Simulation summary

aqueous-phase reaction between HCl and Zr(OH)3(NHZrF3) forming ZrF3Cl and Zr(OH)3(NH2), 1 mol dm⁻³ in pure water, undissociated forms, no explicit solvent; r²SCAN-D4/SMD//B3LYP-D4 (remark: checked against only a few measurements); reaction free energy at 25 °C: -83.2 kJ/mol
F atom elimination from FeF3 upon gas-phase electron capture to leave the FeF2⁻ anion; PBE0-D3(BJ)//ωB97X-D3(BJ) (remark: not checked against measurements); thermochemical threshold E_th(0 K): 2.09 eV